DFT results

Task: estimate the r2SCAN+rVV10 result for Cs₂LiInCl₆ in Fm-3m.
Answer: formation enthalpy -2.04 eV atom⁻¹

Q: What does r²SCAN give for Ru2GaAl2 in I4/mmm?
A: The formation enthalpy is -0.62 eV atom⁻¹.

Task: estimate the r²SCAN result for NbRu₂Zn in Fm-3m.
Answer: formation enthalpy -0.33 eV atom⁻¹

Task: estimate the r2SCAN+rVV10 result for CuSH in R3m.
Answer: formation enthalpy -0.13 eV atom⁻¹